| crystal | system | method | remark | result |
|---|---|---|---|---|
| conversion of one adsorbed N$_2$H$_4$ to 2 adsorbed NH$_2$ species on the iridium (111) surface precovered by PF$_3$ at an areal density of 2.9 per nm² | A = 1.03 nm² | harmonic transition-state theory on optB88-vdW//rev-vdW-DF2 | the same calculation in rev-vdW-DF2 missed its lab check on clean surfaces' barriers; the barrier may be too low, as DFT didn't follow the whole path | log10 of the forward rate constant in s⁻¹ (200 °C) 10.7; log10 of the forward rate constant in s⁻¹ (300 °C) 11.1; log10 of the forward rate constant in s⁻¹ (400 °C) 11.4; log10 of the backward rate constant in s⁻¹ (300 °C, per site at unit coverages) 2.2 |
| dissociation of adsorbed HCOOH into adsorbed CHOH and O on Rh(100) | - | harmonic transition-state theory on r²SCAN+rVV10//rev-vdW-DF2 | the same calculation in rev-vdW-DF2 missed its lab check on barriers | log10 of the forward rate constant in s⁻¹ (200 °C) 3.4; log10 of the forward rate constant in s⁻¹ (300 °C) 4.9; log10 of the forward rate constant in s⁻¹ (400 °C) 5.9; log10 of the backward rate constant in s⁻¹ (300 °C, per site at unit coverages) 3.7; log10 of the reaction probability per collision from the gas (300 °C) -2.9 |
| reaction Ru(cymene)(chd)* → Ru(chd)* + cymene* on Ru(10-15) | chd: 1,3-cyclohexadiene, cymene: p-cymene | harmonic transition-state theory on optB88-vdW//rev-vdW-DF2 | the same calculation in rev-vdW-DF2 missed its lab check on barriers; an adsorbate's ring lies on the surface, and has nearly left its metal; the barrier may be too low, as DFT didn't follow the whole path | log10 of the forward rate constant in s⁻¹ (200 °C) 6.0; log10 of the forward rate constant in s⁻¹ (300 °C) 7.2; log10 of the forward rate constant in s⁻¹ (400 °C) 8.0 |
| ligand dissociation MoO(acac)* → acac* + MoO* on the (321) facet of Mo | acac: acetylacetonate | harmonic transition-state theory on optB88-vdW//rev-vdW-DF2 | the same calculation in rev-vdW-DF2 missed its lab check on barriers | log10 of the forward rate constant in s⁻¹ (200 °C) 7.3; log10 of the forward rate constant in s⁻¹ (300 °C) 8.4; log10 of the forward rate constant in s⁻¹ (400 °C) 9.2; log10 of the backward rate constant in s⁻¹ (300 °C, per site at unit coverages) 10.2 |